Computed values

1. HF/m-ZrO₂(1̄11) at a coverage of 10.5 HF per nm², starting from the clean surface, A = 1.33 nm² per surface cell: r2SCAN+rVV10 (remark: a rebuilt layer, which a real surface needn't reach; from a provisional projection) mean H-O ICOHP (added H bonded to 1 O) -9.23 eV, mean H-O bond order ICOBI (added H bonded to 1 O) 0.74